Formula	Space group	Theory	Remark	Result
CsSnI2Br perovskite	P4/mmm	DFT-r2SCAN	doubtful	energy relative to the Pmmm structure -28.85 meV/atom
potassium silver oxide (KAgO2)	C2/m	DFT-PBEsol	-	energy relative to the Pmmm structure 5.39 meV/atom; hole mass (harmonic mean over directions) 1.681 m_e; shear modulus (Hill average) 17.67 GPa; Young's modulus (Hill average) 47.28 GPa; Poisson's ratio (Hill average) 0.337